Simulation summary

According to rev-vdW-DF2, an isolated Au adatom on single-layer MoTe₂ (remark: the same calculation in r2SCAN+rVV10 missed its lab check on barriers) has a hopping diffusion barrier in the easiest direction of 0.145 eV.

At the RPBE level, an isolated W adatom on Cu(100) whose top layer contains Au at a fraction of 1/4 (remark: not checked against measurements; a lower site may have been missed; the adatom is metastable, as it's lower once it enters or rearranges the surface; it may sink or react before it hops; the adatom is partly embedded, or the surface buckles under it; functionals disagree on its spin; the added element's arrangement is assumed) shows a hopping diffusion barrier in the easiest direction of 0.521 eV and a barrier for exchange with a surface atom of 0.131 eV.

According to GGA-PBEsol, Zn/1T-HfS₂ monolayer (single adatom) (remark: the same calculation in r2SCAN+rVV10 missed its lab check on barriers) has a hopping diffusion barrier in the easiest direction of 0.124 eV.

According to GGA-PBEsol, a single V adatom on Hf(0001) (remark: the same calculation in r2SCAN+rVV10 missed its lab check on barriers) has a hopping diffusion barrier in the easiest direction of 0.015 eV.

According to r2SCAN+rVV10, a Ga monomer on Ru(101̄0) (remark: this method missed its lab check on barriers; the program warned about an electronic state; the slab's magnetism may be an artefact) has a hopping diffusion barrier in the easiest direction of 0.412 eV.

According to GGA-PBEsol, an isolated Co adatom on a pseudomorphic Ru monolayer on Ir(111) (remark: not checked against measurements; the added element's arrangement is assumed) has a hopping diffusion barrier in the easiest direction of 0.340 eV.

According to r2SCAN+rVV10, a single O adatom on V(110) (remark: this method missed its lab check on barriers; the slab's magnetism may be an artefact) has a hopping diffusion barrier in the easiest direction of 0.571 eV.

According to RPBE, a Pt monomer on Ni(100) (remark: the same calculation in r2SCAN+rVV10 missed its lab check on barriers) has a hopping diffusion barrier in the easiest direction of 0.915 eV and a barrier for exchange with a surface atom of 1.064 eV.

At the RPBE level, In/RuAl(110) (single adatom, bare surface) (remark: the same calculation in r2SCAN+rVV10 missed its lab check on barriers) shows a hopping diffusion barrier in the easiest direction of 0.229 eV and a hopping diffusion barrier in the second easiest direction of 0.544 eV.

At the RPBE level, an isolated W adatom on W(110) with 0.25 ML of Ir substituted into the surface layer (remark: not checked against measurements; the added element's arrangement is assumed) shows a hopping diffusion barrier in the easiest direction of 1.455 eV and a barrier for exchange with a surface atom of 1.622 eV.

At the RPBE level, a Zn monomer on Pd(111) (remark: the same calculation in r2SCAN+rVV10 missed its lab check on barriers; the slab's magnetism may be an artefact) shows a hopping diffusion barrier in the easiest direction of 0.107 eV.

According to GGA-PBEsol, an Au monomer on Zn(0001) (remark: the same calculation in r2SCAN+rVV10 missed its lab check on barriers) has a hopping diffusion barrier in the easiest direction of 0.101 eV and a barrier for exchange with a surface atom of 0.618 eV.